DFT results

## BaNiCl<sub>5</sub> in Immm
r2SCAN+U+rVV10 results
hole eff. mass (b direction): 0.88 mₑ
hole effective mass along the a axis: 2.9 mₑ
hole effective mass along the c axis: 12 mₑ

## Nb12Ga3Ge in Pmmm
r2SCAN meta-GGA results
Ge 4s orbital occupancy per atom: 1.2
centroid of the occupied Ge 4s PDOS (E<sub>F</sub> = 0): -9.39 eV
Ge 4p orbital occupancy per atom: 2.9
centroid of the occupied Ge 4p PDOS (E<sub>F</sub> = 0): -3.44 eV

## Hf<sub>2</sub>Pd<sub>9</sub>Cu in P4/mmm
r2SCAN meta-GGA results
absorption cross section per unit volume of a small sphere in water from 400 to 700 nm: 9.6 μm²/μm³
absorption cross section per unit volume of a small sphere in water from 700 to 1350 nm: 5.3 μm²/μm³

## Cr<sub>2</sub>Os<sub>3</sub>Ir<sub>3</sub> in Pm
r2SCAN meta-GGA results
DOS(E<sub>F</sub>): 0.59 per eV per atom

## spinel CdSc<sub>2</sub>Se<sub>4</sub>
r2SCAN+rVV10 results
E<sub>f</sub>: -1.62 eV atom⁻¹

## ZrCuAg2 in Pmm2
r2SCAN meta-GGA results
reflectivity for light of wavelength 450 nm: 49 %
reflectivity for light of wavelength 550 nm: 66 %
reflectivity for light of wavelength 633 nm: 70 %
reflectivity for light of wavelength 650 nm: 70 %

## Ra<sub>3</sub>NBr<sub>3</sub> in C2/m
r2SCAN+rVV10 results
E<sub>f</sub>: -1.79 eV atom⁻¹

## Cs<sub>2</sub>CuPdO<sub>4</sub> in Amm2
r2SCAN+U results
Drude plasma frequency: 0.92 eV
Fermi-surface rms average of v<sub>F</sub>: 0.96 ×10⁵ m/s
ρ<sub>0</sub> × λ: 69.6 ×10⁻¹⁶ Ω m²
minimum plasma frequency: 0.26 eV
maximum Drude plasma frequency: 1.52 eV
product of resistivity and electron mean free path along the most favourable axis: 28.5 ×10⁻¹⁶ Ω m²